unsupported 8-cation-layer (010) slab cleaved from ferroelectric o-ZrO2 (Pca21), polar axis [001], F-substituted surfaces, 2 O per 27 Å² on each face exchanged for 2 F apiece / r2SCAN+rVV10 (remark: the same calculation in HSE06 missed its lab check; the k-mesh can miss a band edge) / E_vac − E_VBM(bulk) averaged over both surfaces: 7.88 eV
substrate-free Hf0.5Zr0.5O2 film 8 cation layers thick, cut parallel to the (-101) plane of the monoclinic P21/c crystal, interleaved Hf and Zr planes, top and bottom surfaces each with 4 H2O adsorbed per 35 Å² cell / one-shot HSE06 on r2SCAN+rVV10 orbitals and geometries (remark: not checked against measurements; some molecules are loosely bound and turn easily; sensitive to the arrangement of H; the k-mesh can miss a band edge) / ionisation energy (mean of both faces): 7.70 eV / electron affinity averaged over both surfaces: 2.16 eV / theoretical VBM–CBM gap (counting any surface states): 5.5 eV
free-standing (112) slab of tetragonal (P42/nmc) HfO2 with 8 cation layers, hkl in the 3.6 × 3.6 × 5.2 Å cell setting, 1 HF/36 Å² adsorbed on each face / HSE06 on r2SCAN+rVV10 geometries (remark: not checked against measurements; it may have no barrier to the lower form; sensitive to the arrangement of H; only metastable; the k-mesh can miss a band edge) / ionisation energy (mean of both faces): 9.16 eV / electron affinity averaged over both surfaces: 3.17 eV / theoretical VBM–CBM gap (counting any surface states): 6.0 eV
free-standing (0001) film of 2 cation layers cut from hexagonal (P-3m1) La2O3, bare slab, Miller indices for a 3.9 × 3.9 × 6.1 Å cell / one-shot HSE06 on r2SCAN+rVV10 orbitals and geometries (remark: not checked against measurements; the k-mesh can miss a band edge) / ionisation energy (mean of both faces): 6.53 eV / electron affinity averaged over both surfaces: 1.31 eV / theoretical VBM–CBM gap (counting any surface states): 5.2 eV
(100)-oriented freestanding β-Ga2O3 (C2/m) film 3 cation layers thick, bare slab, Miller indices for a 12.2 × 3.0 × 5.8 Å cell / HSE06 on r2SCAN+rVV10 geometries (remark: not checked against measurements; the k-mesh can miss a band edge) / ionisation energy on the higher-vacuum-level side: 9.07 eV / ionization energy of the surface with the lower vacuum level: 6.87 eV / electron affinity (E_vac − EC), higher-E_vac face: 6.10 eV / electron affinity of the surface with the lower vacuum level: 3.90 eV / theoretical VBM–CBM gap (counting any surface states): 3.0 eV
6-cation-layer brookite TiO2(100) slab in vacuum, hkl in the 9.2 × 5.4 × 5.1 Å cell setting, 1 HF/28 Å² adsorbed on each face / r2SCAN+rVV10 (remark: the same calculation in HSE06 missed its lab check; sensitive to the arrangement of H; the k-mesh can miss a band edge) / E_vac − E_VBM(bulk) averaged over both surfaces: 8.18 eV